At the r²SCAN level, hexagonal hafnium thallium carbide (Hf4Tl3C2) [P-6m2] shows a total magnetic moment per atom of 0.00 μ_B/atom.